Computed values

r²SCAN+rVV10 run on CsRbTe (P4/nmm) finished: calculated bandgap = 2.23 eV
HSE06 hybrid DFT run on GeO2 (I4/mcm) finished: calculated bandgap = 4.59 eV [lab value: GeO2 (amorphous): optical gap 5.6 eV (absorption edge, fused glass)]
HSE06 hybrid DFT run on KSnH3 (Cm) finished: calculated bandgap = 2.77 eV
r2SCAN meta-GGA run on Cd2PbP2 (P-3m1) finished: calculated bandgap = 0.26 eV
r2SCAN meta-GGA run on Sr2GaSiC6 (P-6m2) finished: calculated bandgap = 0.00 eV
HSE06 hybrid DFT run on K2Y2As2O (I4/mmm) finished: calculated bandgap = 0.54 eV
DD-r²SCANH run on K3NaS3Cl2 (Pmn2_1) finished: calculated bandgap = 4.18 eV
HSE06 hybrid DFT run on Hf2N2Te (P-3m1) finished: calculated bandgap = 0.00 eV
HSE06 hybrid DFT run on bismuth oxysulphide (Pnnm) finished: calculated bandgap = 1.58 eV
DFT (PBE) run on TiMoB2 (Pmc2_1) finished: calculated bandgap = 0.00 eV
DD-r²SCANH with spin-orbit coupling run on NiSiSe (Pca2_1) finished: calculated bandgap = 0.33 eV
HSE06 hybrid DFT run on KTl2TaSe4 (I-42m) finished: calculated bandgap = 2.81 eV
r2SCAN meta-GGA run on LiVAs (Pnma) finished: calculated bandgap = 0.00 eV
HSE06 hybrid DFT run on SrSn2P2 (P-3m1) finished: calculated bandgap = 0.25 eV
HSE06 hybrid DFT run on ZnMoO2Br4 (C2) finished: calculated bandgap = 2.43 eV
r2SCAN meta-GGA run on Au2CuAl (Fm-3m) finished: calculated bandgap = 0.00 eV
r2SCAN meta-GGA run on TlPd3O4 (Fm-3m) finished: calculated bandgap = 1.41 eV
HSE06 hybrid DFT run on Cs2AgInP2 (Ibam) finished: calculated bandgap = 1.68 eV
HSE06 hybrid DFT run on tellurium(IV) oxide (P2_1/c) finished: calculated bandgap = 3.49 eV [lab value: TeO2 (α, P41212): optical gap 3.75 eV]
HSE06 hybrid DFT run on bismuth tellurium bromide (Pnma) finished: calculated bandgap = 1.53 eV [lab value: BiTeBr (P3m1): optical gap 0.55 eV (light polarised E parallel to c)]
HSE06 hybrid DFT run on In2TeSe2 (R-3m) finished: calculated bandgap = 0.00 eV
r²SCAN+rVV10 run on CsClF (I4/mmm) finished: calculated bandgap = 3.55 eV
HSE06 hybrid DFT run on Na3TaO4 (C2/m) finished: calculated bandgap = 5.48 eV
HSE06 hybrid DFT run on calcium metaplumbate (Cmcm) finished: calculated bandgap = 2.28 eV
r2SCAN meta-GGA run on Sr(N3)2 (R-3m) finished: calculated bandgap = 4.65 eV
HSE06 hybrid DFT run on Ba3P4 (Fdd2) finished: calculated bandgap = 1.09 eV
HSE06 hybrid DFT run on Cu2MgSiSe4 (Pmn2_1) finished: calculated bandgap = 2.11 eV
r2SCAN meta-GGA run on TbW4C4 (I4/m) (remark: 4f levels left out) finished: calculated bandgap = 0.00 eV
HSE06 hybrid DFT run on Ag3BeTeI3 (R3m) finished: calculated bandgap = 2.47 eV
r2SCAN meta-GGA run on Tl3BiAs2 (R3m) finished: calculated bandgap = 0.00 eV
HSE06 hybrid DFT run on tetragonal silver tantalate finished: calculated bandgap = 3.33 eV
r²SCAN+rVV10 run on ordered Cs0.75Rb0.25Ag (Im-3m) finished: calculated bandgap = 0.00 eV